one W atom on free-standing monolayer 1H-MoS2 with two S vacancies, one in each face and as close as they can be, at 6% biaxial tension by rev-vdW-DF2 on r2SCAN+rVV10 geometries (remark: the same calculation in r2SCAN+rVV10 missed its lab check) => binding energy at the most stable site, relative to the free atom (positive = bound) 7.35 eV, transition-state energy for penetration relative to the free atom -6.30 eV, energy at the global minimum site vs. adatom on the pristine sheet -1.28 eV, transition-state energy for passing through the sheet, relative to an adatom on the pristine sheet -0.23 eV
one Pd atom on a free-standing h-BN sheet, one layer thick, with a 21.8° grain boundary built from 5-7 dislocation cores with B-B bonds by RPBE on r2SCAN+rVV10 geometries (remark: the same calculation in r2SCAN+rVV10 missed its lab check) => binding energy at the most stable site, relative to the free atom (positive = bound) 1.33 eV, transition-state energy for penetration relative to the free atom 2.45 eV, energy at the global minimum site vs. adatom on the pristine sheet -0.86 eV, transition-state energy for passing through the sheet, relative to an adatom on the pristine sheet 2.93 eV
one Rh atom on free-standing graphene with a four-atom hole (one C and its three neighbours) by RPBE on r2SCAN+rVV10 geometries (remark: the same calculation in r2SCAN+rVV10 missed its lab check) => binding energy at the most stable site, relative to the free atom (positive = bound) 4.06 eV, energy at the global minimum site vs. adatom on the pristine sheet -3.16 eV
single Fe atom on unsupported 1H-phase MoSe2 monolayer with one substitutional O at an upper-face Se site by rev-vdW-DF2 on r2SCAN+rVV10 geometries (remark: the same calculation in r2SCAN+rVV10 missed its lab check) => binding energy at the most stable site, relative to the free atom (positive = bound) 1.83 eV, transition-state energy for penetration relative to the free atom -1.00 eV, energy at the global minimum site vs. adatom on the pristine sheet 0.03 eV, transition-state energy for passing through the sheet, relative to an adatom on the pristine sheet 0.85 eV
cubic Rh (No. 225), pair of O atoms occupying interstitial sites, 108-site cell, d(O–O) = 2.65 Å, 1 host neighbor in common, CN(O–Rh) = 4 for each by PBEsol on rescaled r2SCAN geometries (remark: not checked against measurements; the interaction reaches far, so further shells and periodic images may matter) => E_b (positive if bound) 0.044 eV
one lithium atom on an unsupported 1T-PtSe2 monolayer with two selenium vacancies, one on each side, at the closest possible distance by r2SCAN+rVV10 (remark: this method missed its lab check) => binding energy at the most stable site, relative to the free atom (positive = bound) 3.06 eV, energy relative to bulk Li at its deepest site -1.44 eV, energy at the global minimum site vs. adatom on the pristine sheet -0.97 eV
one Ni atom on free-standing graphene with a six-atom hole (one ring) whose 6 rim atoms each carry one F by rev-vdW-DF2 on r2SCAN+rVV10 geometries (remark: the same calculation in r2SCAN+rVV10 missed its lab check; a lower state that displaces an atom of the sheet isn't counted) => binding energy at the most stable site, relative to the free atom (positive = bound) 1.85 eV, energy at the global minimum site vs. adatom on the pristine sheet -0.34 eV
Na single atom + V_Te(top) in free-standing 1H-MoTe2 monolayer by RPBE on r2SCAN+rVV10 geometries (remark: the same calculation in r2SCAN+rVV10 missed its lab check) => binding energy at the most stable site, relative to the free atom (positive = bound) 1.74 eV, transition-state energy for penetration relative to the free atom 2.26 eV, energy at the global minimum site vs. adatom on the pristine sheet -1.21 eV, transition-state energy for passing through the sheet, relative to an adatom on the pristine sheet 2.79 eV
Al (Fm-3m), O-O pair (interstitial O), 108-site supercell by RPBE on rescaled r2SCAN geometries (remark: not checked against measurements; takes r2SCAN's k-mesh correction, which is too large for this functional) => maximum binding energy among the configurations examined (attraction positive) 0.282 eV
one Ru atom on free-standing monolayer 1H-MoS2 with two S vacancies, one in each face and as close as they can be, at 6% biaxial tension by HSE06+rVV10 on r2SCAN+rVV10 geometries (remark: the same calculation in r2SCAN+rVV10 missed its lab check) => binding energy at the most stable site, relative to the free atom (positive = bound) 6.53 eV, transition-state energy for penetration relative to the free atom -6.14 eV, energy at the global minimum site vs. adatom on the pristine sheet -3.51 eV, transition-state energy for passing through the sheet, relative to an adatom on the pristine sheet -3.12 eV
single Al atom on unsupported 1H-phase MoS2 monolayer with one substitutional O at an upper-face S site by rev-vdW-DF2 on r2SCAN+rVV10 geometries (remark: the same calculation in r2SCAN+rVV10 missed its lab check) => binding energy at the most stable site, relative to the free atom (positive = bound) 2.21 eV, transition-state energy for penetration relative to the free atom 2.13 eV, energy at the global minimum site vs. adatom on the pristine sheet -0.71 eV, transition-state energy for passing through the sheet, relative to an adatom on the pristine sheet 3.63 eV
one palladium atom on an unsupported 1T-HfS2 monolayer with two sulfur vacancies, one on each side, at the closest possible distance by HSE06+rVV10 on r2SCAN+rVV10 geometries (remark: the same calculation in r2SCAN+rVV10 missed its lab check) => binding energy at the most stable site, relative to the free atom (positive = bound) 4.84 eV, transition-state energy for penetration relative to the free atom -3.44 eV, energy at the global minimum site vs. adatom on the pristine sheet -1.58 eV, transition-state energy for passing through the sheet, relative to an adatom on the pristine sheet -0.18 eV
cubic Cu (No. 225), Si_Cu-N_i pair, supercell: 108 sites, separation: 1.73 Å, shared host neighbors: none, Cu neighbors of N: 5 by DFT (r2SCAN) (remark: not checked against measurements) => E_b (positive if bound) 0.421 eV
single-atom Ti on a free-standing graphene monolayer with a C divacancy by rev-vdW-DF2 on r2SCAN+rVV10 geometries (remark: the same calculation in r2SCAN+rVV10 missed its lab check) => binding energy at the most stable site, relative to the free atom (positive = bound) 7.05 eV, transition-state energy for penetration relative to the free atom -5.75 eV, energy at the global minimum site vs. adatom on the pristine sheet -5.29 eV, transition-state energy for passing through the sheet, relative to an adatom on the pristine sheet -3.98 eV
one Au atom on free-standing monolayer 1H-WS2 with a vacancy of one W and all its six S neighbours by HSE06+rVV10 on r2SCAN+rVV10 geometries (remark: the same calculation in r2SCAN+rVV10 missed its lab check; the empty opening is metastable) => binding energy at the most stable site, relative to the free atom (positive = bound) 5.97 eV, energy at the global minimum site vs. adatom on the pristine sheet -5.24 eV
one Mo atom on free-standing pristine monolayer 1H-WSe2, at 2% biaxial tension by r2SCAN+rVV10 (remark: this method missed its lab check) => binding energy at the most stable site, relative to the free atom (positive = bound) 2.15 eV, energy relative to bulk Mo at its deepest site 3.84 eV